First-principles data

At the DFT-PBE level, ScLuO3 in P3m1 (remark: without LO-TO splitting) shows a highest zone-center phonon frequency of 536 cm⁻¹. At the DFT-PBE level, Li$_2$TaSbO$_6$ in R3, #146 (pressure: 3 GPa) shows a static dielectric constant of 23.7. According to HSE06@PBE, GaBPSb in P3m1 has a calculated band gap of 1.25 eV. According to WC, CdMnSe$_2$ in R3m, #160 has a largest spin moment on one atom of 4.284 μB.